With r²SCAN, we obtain for fcc Ir Σ11 (113)[1-10] symmetric tilt grain boundary containing Si solute (areal solute density 1/0.86 nm⁻²) (remark: this method missed its lab check) a minimum segregation energy over all sites, relative to a substitutional site in bulk Ir (negative if bound) of -0.54 eV.
With r²SCAN, we obtain for W at the coincidence interface of Ir(111) with Ti-terminated TiN(111) (one solute atom per 1.02 nm², matched at 16:13 surface cells, rotated by 13.9°, TiN strained by 0.8% and 0.8%) (remark: not checked against measurements; an idealized interface, with no sites tried inside the TiN) a minimum segregation energy over all sites, relative to a substitutional site in bulk Ir (negative if bound) of 0.24 eV.
With GGA-PBEsol, we obtain for silicon at the coincidence-lattice interface of iridium (111) with the oxygen-terminated (0001) face of α-quartz SiO2 (one solute atom per 0.83 nm², with SiO2 strained -0.4% and -0.4% to fit a 13:4 surface-cell match at 13.9° rotation) (remark: not checked against measurements; an idealized interface, with no sites tried inside the SiO2; the partner has distorted; a lower, rearranged form isn't counted) a minimum segregation energy over all sites, relative to a substitutional site in bulk Ir (negative if bound) of -2.85 eV.
With r²SCAN, we obtain for Cl at the Ir(111)/α-Al2O3(0001) coincidence interface with Al-terminated α-Al2O3 (most stable interstitial site, 0.77 nm² per solute atom, 3:1 coincidence of surface unit cells, 30° in-plane rotation, strain in Al2O3 of -1.1% and -1.1%) (remark: not checked against measurements; an idealized interface, with no sites tried inside the Al2O3; the cell's two interfaces act on each other across the thin layer) an energy change on moving the solute from a substitutional site in bulk Ir to the segregation site of -0.46 eV.
With RPBE, we obtain for P at the coincidence interface of Ir(111) with bcc Ta(110) (one solute atom per 0.77 nm², matched at 6:5 surface cells, rotated by 19.5°, Ta strained by 0.8% and -1.3%) (remark: not checked against measurements; an idealized interface, with no sites tried inside the Ta) a minimum segregation energy over all sites, relative to a substitutional site in bulk Ir (negative if bound) of -1.24 eV.
With r²SCAN, we obtain for Al at the metal/ceramic-type coincidence boundary joining Ir(111) to the Si-terminated (111) face of 3C-SiC (solute occupying the most open Ir site, one per 0.77 nm², surface cells matched 4:3, rotated by 30°, SiC strained 1.9% and 1.9%) (remark: not checked against measurements; an idealized interface, with no sites tried inside the SiC) an energy change on moving the solute from a substitutional site in bulk Ir to the segregation site of -0.30 eV.